[HSE06] diamond cubic Si [Fd-3m], interstitial Nb, charge 0, spin 1/2, about C3v symmetry, nucleus: Nb with 10 Si at 2.45 to 2.81 Å, part of the defect and with the most spin (remark: transition-metal guests' couplings missed their lab check; sensitive to the k-mesh; much of the isotropic part may be the PAW potential's error; the PAW potential put a test molecule's isotropic part far off; the orbital term is left out, and may be large): ⁹³Nb Fermi contact hyperfine coupling a_iso = -69.3 MHz